First-principles data

1. Se2MoO9 in P-3m1: PBE density 4.327 g/cm³, mean distance to the nearest neighbour 1.826 Å, lattice constant a 5.241 Å, lattice constant c 6.420 Å, mean distance from the Se site to its 6 nearest neighbours 1.830 Å
2. fluorite-type CoSi2 in Fm-3m: optB88-vdW theoretical band gap 0.00 eV
3. CdSSnTe in R3m: r2SCAN (remark: doubtful) density of states within about 0.2 eV of the Fermi level 0.044 states/eV per atom
4. LiPZn in F4̄3m, using the LiZnAs cell parameters: LDA Poisson's ratio (Hill average) 0.134, longitudinal speed of sound in a polycrystal 5.549 km/s, transverse speed of sound in a polycrystal 3.607 km/s, elastic Debye temperature 464.0 K